Calculated properties

r2SCAN run on CoSi2 (P4/mmm) (remark: the magnetic order is undecided) finished: magnetic moment = 0.0 μB/atom
r²SCAN+rVV10 run on Sr₃MgCdSb₂Te₂ (P2/m) finished: magnetic moment = 0.0 μB/atom
r2SCAN run on MnRhTe₄ (P2₁/m) (remark: the magnetic order is undecided) finished: magnetic moment = 0.6 μB/atom
r²SCAN+rVV10 run on Sc₃Sb₂Te (Immm) finished: magnetic moment = 0.0 μB/atom
r2SCAN run on Y₂Ge₃ (Fmmm) finished: magnetic moment = 0.0 μB/atom
r2SCAN run on NiHf₁₁O₂₄ (P2) finished: magnetic moment = 0.0 μB/atom
r²SCAN+rVV10 run on NaGa₅S₈ (P4̄) finished: magnetic moment = 0.0 μB/atom
r2SCAN run on Ba₂ZnO₂Te (P4/mbm) finished: magnetic moment = 0.0 μB/atom
r2SCAN run on AcBO₃ (P2₁/m) finished: magnetic moment = 0.0 μB/atom
r²SCAN+U+rVV10 run on CsMoTcO₇ (Pmn2₁) finished: magnetic moment = 0.0 μB/atom
rev-vdW-DF2 run on Ge₄As₂Te₇ (R3m) finished: magnetic moment = 0.0 μB/atom
HSE06 run on Ba₃Ti₂Nb₂O₁₂ (Pn3̄m) finished: magnetic moment = 0.0 μB/atom
r2SCAN run on TbPdIn (P6̄2m) (remark: 4f moments left out) finished: magnetic moment = 0.0 μB/atom
r2SCAN run on K₂BiPaO₆ (Pm3̄m) finished: magnetic moment = 0.0 μB/atom
r2SCAN run on Sm₂YAu₃Sb₄ (I4̄2d) (remark: 4f moments left out) finished: magnetic moment = 0.0 μB/atom
r²SCAN+rVV10 run on Ba₂Nd₂Hg₂H (I4̄) (remark: 4f moments left out; the magnetic order is undecided) finished: magnetic moment = 0.1 μB/atom